The neutral Mo self-interstitial in WTiMo2S8 [Pmm2, No. 25] (24-atom cell) was studied in GFN1-xTB (tight binding) (remark: doubtful: the cells may differ in a second way, such as a distortion that only some of them made, so their differences needn't come from the stated change), where its DOS within ~0.4 eV of E_F equals 0.566 states/eV per atom.
In experiments on Fe3Pt (ordered fcc, Pm-3m), the ordered moment is 2.7 μB (for Fe). Within DFT-r2SCAN, Fe3Pt [R-3m] is found to have a DOS within ~0.4 eV of E_F of 0.579 states/eV per atom, a near-E_F spin polarization of -50.56 % and a maximum local spin moment of 3.025 μB.
Hf at the Zr position in YZrMo4 [F-43m, No. 216] (1 in 4) was studied in DFT-HSE06, where its DOS within ~0.4 eV of E_F equals 0.722 states/eV per atom.
Te at the Se position (next to 3 Ba and 3 La) in BaLa2Se3 [P-3m1, No. 164] (1 in 12) was studied in DFT-r2SCAN, where its DOS within ~0.4 eV of E_F equals 0.456 states/eV per atom.
Hf substituting for Ti in Ti2VMo2 [R-3m] (1 in 14) was studied in optPBE-vdW, where its DOS within ~0.4 eV of E_F equals 1.240 states/eV per atom.
InBiO2 [R-3m] was studied in DFT-PBEsol (remark: doubtful), where its DOS within ~0.4 eV of E_F equals 0.201 states/eV per atom.
Zr2Sn [I4/mcm, No. 140] was studied in BLYP, where its DOS within ~0.4 eV of E_F equals 0.662 states/eV per atom.
antiperovskite Yb3SnO was studied in BEEF-vdW, where its DOS within ~0.4 eV of E_F equals 0.067 states/eV per atom.